First-principles data

| formula | symmetry | functional | result |
|---|---|---|---|
| LaCo₂Ga₅ | Immm | r2SCAN | field gradient Vzz (La) 10.0 ×10²¹ V/m²; field gradient's asymmetry (La) 0.16; quadrupole coupling size (La) 49.9 MHz; highest NQR line (La) 10.7 MHz; field gradient Vzz (Co) -0.95 ×10²¹ V/m²; field gradient's asymmetry (Co) 0.77 |
| ScMnFe4 | F-43m | r2SCAN | field gradient Vzz (Sc) 0.00 ×10²¹ V/m²; field gradient Vzz (Mn) 0.00 ×10²¹ V/m²; field gradient Vzz (Fe) -5.51 ×10²¹ V/m²; field gradient's asymmetry (Fe) 0.00 |
| TlCuHfSe₃ | Cmcm | r2SCAN | field gradient Vzz (Hf) 6.70 ×10²¹ V/m²; field gradient's asymmetry (Hf) 0.64; quadrupole coupling size (Hf) 546 MHz; highest NQR line (Hf) 112 MHz |
| AcScMoO₆ | P312 | r2SCAN | field gradient Vzz (Sc) 0.77 ×10²¹ V/m²; field gradient's asymmetry (Sc) 0.00; quadrupole coupling size (Sc) 4.09 MHz; highest NQR line (Sc) 0.876 MHz; field gradient Vzz (Ac) -10.4 ×10²¹ V/m²; field gradient's asymmetry (Ac) 0.00 |
| Sc₅Sn₂ | C2/c | r2SCAN | field gradient Vzz (Sn) -9.35 ×10²¹ V/m²; field gradient's asymmetry (Sn) 0.18 |
| Ca5AuSi2 | I4/mcm | r2SCAN | field gradient Vzz (Si) -2.42 ×10²¹ V/m²; field gradient's asymmetry (Si) 0.68 |
| LaIn₃Se₆ | P2₁/m | r²SCAN+rVV10 | field gradient Vzz (La) 5.02 ×10²¹ V/m²; field gradient's asymmetry (La) 0.34; quadrupole coupling size (La) 25.0 MHz; highest NQR line (La) 5.30 MHz |
| KSn(SO₄)F | P1̄ | r2SCAN | field gradient Vzz (K) -1.36 ×10²¹ V/m²; field gradient's asymmetry (K) 0.44; quadrupole coupling size (K) 1.98 MHz; highest NQR line (K) 1.02 MHz; field gradient Vzz (Sn) -24.0 ×10²¹ V/m²; field gradient's asymmetry (Sn) 0.21 |
| MgBeS₂ | P4̄m2 | r2SCAN | field gradient Vzz (Mg) -1.19 ×10²¹ V/m²; field gradient's asymmetry (Mg) 0.00; quadrupole coupling size (Mg) 5.74 MHz; highest NQR line (Mg) 1.72 MHz; field gradient Vzz (Be) 0.136 ×10²¹ V/m²; field gradient's asymmetry (Be) 0.00 |
| LiCrV₂O₇ | C2 | r²SCAN+U | field gradient Vzz (Li) 0.168 ×10²¹ V/m²; field gradient's asymmetry (Li) 0.69; quadrupole coupling size (Li) 0.163 MHz; highest NQR line (Li) 0.088 MHz; field gradient Vzz (Cr) 1.42 ×10²¹ V/m²; field gradient's asymmetry (Cr) 0.22 |
| C₁₂H₁₀ClIN₂ | P1̄ | r²SCAN+rVV10 | field gradient Vzz (I) -3.11 ×10²¹ V/m²; field gradient's asymmetry (I) 0.46; quadrupole coupling size (I) 51.8 MHz; highest NQR line (I) 15.0 MHz; field gradient Vzz (Cl) 34.5 ×10²¹ V/m²; field gradient's asymmetry (Cl) 0.12 |
| Mg₂Ni₂Ge | Immm | r2SCAN | field gradient Vzz (Mg) 1.09 ×10²¹ V/m²; field gradient's asymmetry (Mg) 0.61; quadrupole coupling size (Mg) 5.24 MHz; highest NQR line (Mg) 1.48 MHz; field gradient Vzz (Ni) -4.20 ×10²¹ V/m²; field gradient's asymmetry (Ni) 0.39 |